monoclinic Au3Ag6In2 (C2/m); PET-OMAD-S (machine-learned potential); B_0 110 GPa
B8 AlAs, S substituting for As (S(As)), with 16.7% sulfur; HSE12; mean density of states in a window of roughly ±0.4 eV centred on E_F 0.132 states/eV per atom